Calculated properties

| formula | symmetry | system | functional | remark | result |
|---|---|---|---|---|---|
| CuIn | Pm-3m | - | SCAN | - | density of states within about 0.2 eV of the Fermi energy 0.373 states/eV per atom |
| VPtNi | C2/c | +2.4% biaxial strain in the (001) plane | PBEsol | - | density of states within about 0.2 eV of the Fermi energy 0.789 states/eV per atom; strain energy per atom 21.43 meV/atom; mean in-plane normal stress in the tension-positive convention 10.83 GPa |
| AgPd2AuSb2 | P3m1 | - | PBE | - | density of states within about 0.2 eV of the Fermi energy 0.414 states/eV per atom |
| RhPt | P4/mmm | +1.6% biaxial strain in the (110) plane | PW91 | - | density of states within about 0.2 eV of the Fermi energy 1.775 states/eV per atom |
| IrCoAl4 | P4/mmm | - | PBE | - | density of states within about 0.2 eV of the Fermi energy 0.383 states/eV per atom |
| Cu3Co | Imm2 | - | revTPSS | - | density of states within about 0.2 eV of the Fermi energy 0.836 states/eV per atom; Fermi velocity averaged over the Fermi surface 2.931 10⁵ m/s; spin polarization near E_F -53.25 %; largest atomic spin magnetic moment 1.388 μ_B |
| rock-salt LaAs | Fm-3m | -1% biaxial strain in the (001) plane | PBEsol | doubtful | density of states within about 0.2 eV of the Fermi energy 0.120 states/eV per atom |
| CoTi2 | Fm-3m | - | LDA | - | density of states within about 0.2 eV of the Fermi energy 0.914 states/eV per atom |
| RuIrSi4 | P4/mmm | +2% biaxial strain in the (110) plane | PBE | - | density of states within about 0.2 eV of the Fermi energy 0.560 states/eV per atom; strain energy per atom 3.775 meV/atom; mean in-plane normal stress in the tension-positive convention 2.292 GPa |
| TiCr3S6 | R3 | - | PBEsol | - | density of states within about 0.2 eV of the Fermi energy 0.379 states/eV per atom; spin polarization near E_F -91.78 % |
| HfWN2 | P-6m2 | +4.5% shear strain between [0001] and [11-20] | r2SCAN | - | density of states within about 0.2 eV of the Fermi energy 0.118 states/eV per atom; strain energy per atom 13.34 meV/atom; shear stress τ 8.595 GPa |
| WSi3C4 | P3m1 | - | r²SCAN+rVV10 | - | density of states within about 0.2 eV of the Fermi energy 0.220 states/eV per atom |
| ordered ZrS1.5Te0.5 | P3m1 | - | r²SCAN+rVV10 | - | density of states within about 0.2 eV of the Fermi energy 0.422 states/eV per atom |
| Ba2TiNbO6 | P4/mmm | - | rVV10 | - | density of states within about 0.2 eV of the Fermi energy 0.216 states/eV per atom |
| heazlewoodite (Ni3S2) | - | - | PBEsol | - | density of states within about 0.2 eV of the Fermi energy 0.386 states/eV per atom |
| VSnS4 | P2/m | -0.8% uniaxial strain along [001] | PBE+D3(BJ) | - | density of states within about 0.2 eV of the Fermi energy 0.440 states/eV per atom; spin polarization near E_F 60.36 %; largest atomic spin magnetic moment 0.805 μ_B; strain energy per atom 0.531 meV/atom; uniaxial stress (+ tensile, − compressive) -1.026 GPa |
| MnCoB8 | P2/m | - | vdW-DF-cx | - | density of states within about 0.2 eV of the Fermi energy 0.412 states/eV per atom; spin polarization near E_F -3.50 %; largest atomic spin magnetic moment 0.538 μ_B |
| Hf3NbC2N2 | Cm | -4.5% uniaxial strain along [001], other dimensions held | PBE | - | density of states within about 0.2 eV of the Fermi energy 0.280 states/eV per atom; uniaxial stress (+ tensile, − compressive) -25.58 GPa |
| L21 MnRh2Ti | - | - | LAK | - | density of states within about 0.2 eV of the Fermi energy 0.251 states/eV per atom; Fermi velocity averaged over the Fermi surface 4.108 10⁵ m/s; spin polarization near E_F 33.73 %; largest atomic spin magnetic moment 3.978 μ_B |
| Fe2PbGeI2 | - | freestanding sheet | PBE | - | density of states within about 0.2 eV of the Fermi energy 0.814 states/eV per atom; spin polarization near E_F -59.30 %; largest atomic spin magnetic moment 2.800 μ_B |
| HgTi3 | Pm-3m | - | PBEsol | - | density of states within about 0.2 eV of the Fermi energy 1.181 states/eV per atom; Fermi velocity averaged over the Fermi surface 2.327 10⁵ m/s |
| TiIrO4 | Cmmm | - | LDA | - | density of states within about 0.2 eV of the Fermi energy 0.364 states/eV per atom |
| CrTaC2 | P4/mmm | - | WC | - | density of states within about 0.2 eV of the Fermi energy 0.563 states/eV per atom; Fermi velocity averaged over the Fermi surface 3.186 10⁵ m/s; spin polarization near E_F 46.03 %; largest atomic spin magnetic moment 2.102 μ_B |
| GeGa2Te4 | I-4m2 | at 4 GPa | r2SCAN | doubtful | density of states within about 0.2 eV of the Fermi energy 0.405 states/eV per atom |